At the ωB97X-D3(BJ) level, gaseous Sc(NH2)(NEtMe)2⁺ (doublet, rearranged, cation of: amidobis(ethylmethylamido)scandium) shows a shortest Sc–N distance of 1.940 Å.